DFT results

crystal	symmetry	functional	volume [Å³/atom]
CaLiSb	P4/nmm, tetragonal	PET-MAD-S 1.6 (machine-learned potential)	25.1